DFT results

hydroxylated monoclinic HfO2(-111), with 2.3 terminal OH and 2.3 bridging OH per nm², N atom (bonded to 2 C and Hf, and to Hf of the surface) of intact adsorbed HfCp(NMe2)3, coverage 0.76 per nm²; PBEsol ΔSCF on r2SCAN+rVV10 geometries (remark: not checked against measurements); core-level N 1s binding-energy shift (relative to N bonded to 2 C and Hf in gaseous HfCp(NMe2)3, a mean over 3 such atoms) 0.59 eV
(0001) surface of β-Si3N4 with NH2 and NH coverages of 6.0 and 6.0 nm⁻², N atom (in C9H24N3Zr; bonded to 2 C and Zr; one of 3 alike) of the adsorbed product of the step N-H* + Zr(NEtMe)4 → N-Zr(NEtMe)3* + HNEtMe, areal coverage of 0.67 per square nanometer; r2SCAN ΔSCF on r2SCAN+rVV10 geometries (remark: not checked against measurements; the product may have lower forms); core-level N 1s binding-energy shift (relative to N bonded to 2 C and Zr in gaseous Zr(NEtMe)4) -1.45 eV; initial-state part of the N 1s shift (relative to N bonded to 2 C and Zr in gaseous Zr(NEtMe)4) -0.66 eV; final-state (screening) part of the N 1s shift (relative to N bonded to 2 C and Zr in gaseous Zr(NEtMe)4) -0.79 eV
Si3N4 on (001) silicon, N atom (bonded to 3 Si at 1.74 to 1.78 Å; 4.3 Å from the defect's centre; 4.5 Å into the amorphous Si3N4 from the interface) at an N vacancy (charge +1; 1.6 Å into the amorphous Si3N4 from the interface) in a stack; r2SCAN ΔSCF on HSE06 geometries (remark: atoms' shifts narrowly missed their lab check; one small model of the interface); core-level N 1s binding-energy shift (relative to the same atom without the defect) 0.25 eV
α-cristobalite SiO2(101) slab with single (Q3) silanols at a coverage of 4.9 nm⁻², N atom (in C9H17HfN2; bonded to 2 C and Hf; accepting an H bond from O; one of 2 alike) of the adsorbed product of the step O-H* + HfCp(NMe2)3 → O-Hf(C5H5)(NMe2)2* + HNMe2, areal coverage of 0.61 per square nanometer; HSE06 ΔSCF on r2SCAN+rVV10 geometries (remark: not checked against measurements; the product may have lower forms); core-level N 1s binding-energy shift (relative to N bonded to 2 C and Hf in gaseous HfCp(NMe2)3, a mean over 3 such atoms) 0.70 eV